Cs₂BiVO₄ [C2] / DFT-PBE / heat of formation -1.6 eV atom⁻¹